Calculated properties

isolated niobium in 5-nm-thick HfO2 atop 3.8-nm-thick SiO2
functional: HSE06 defect levels and relaxation energies in a Poisson and trap-rate device model
memory window width: 2.89 V
log₁₀(retention time/s): 10.8
log10 of the erase time in seconds: -0.655